First-principles data

Q: What does r²SCAN with HSE06 band edges give for an interstitial H atom in CaMg₃SiN₄ (space group #88)?
A: The ε(+1/−1) − E_v is 2.26 eV and the E_c − ε(+1/−1) is 1.44 eV.